Simulation summary

- GeBi2Te4 (R-3m), sheet, 2 layers: r2SCAN+rVV10 electron affinity 4.18 eV
- tetragonal In3P2Sb(100) surface (#119), 8.6 Å thin film: DFT (PBE) electron affinity 4.00 eV
- InSbTe3, sheet: PBE0@PBE (remark: doubtful) electron affinity 4.17 eV
- monoclinic W2Se3Te (#12), sheet, 2L: DFT-LDA electron affinity 3.63 eV
- indium(III) phosphide, (110) film, roughly 8 angstroms thick: HSE06 hybrid DFT electron affinity 3.71 eV
- Sc4Sb4SeS5Te6, sheet: DFT (PBE) (remark: doubtful) electron affinity 4.69 eV
- ZrSn2SeS5, sheet: DFT (PBE) (remark: doubtful) electron affinity 5.53 eV
- InAl4As4Sb (Imm2), (010) surface, 8.2 Å film: DFT (PBE) electron affinity 3.99 eV
- orthorhombic In2GaAs3(100) surface (#44), 8.5 Å thin film: DFT (PBEsol) electron affinity 3.95 eV
- orthorhombic In2BAs3(100) surface (#44), 9.8 Å thin film: PW91 electron affinity 4.03 eV
- BN (P-6m2), sheet, 4 layers: rev-vdW-DF2 (remark: doubtful) electron affinity 1.74 eV; vs lab value: BN (cubic, F-43m): electron affinity -0.3 eV
- Sr2GaSbO6 (I4/m), (100) surface, 11.0 Å film: r2SCAN+D3(BJ) electron affinity 4.66 eV
- orthorhombic cesium lead tribromide(010) surface, 4.5 Å thin film: PBE+D3(BJ) electron affinity 2.28 eV
- tetragonal tin(IV) sulfide(110) surface (#122), 7.8 Å thin film: MS2 electron affinity 4.68 eV; vs lab value: SnS2 (P-3m1): electron affinity 4.16 eV (single crystal, 300 K, slight surface contamination, possible band bending, XPS and IPES)
- trigonal K2PtSi2(11-20) surface (#164), 11.5 Å thin film: SCAN electron affinity 3.46 eV
- InTe (P63/mmc), sheet, 2 layers: PBE+D3 electron affinity 4.04 eV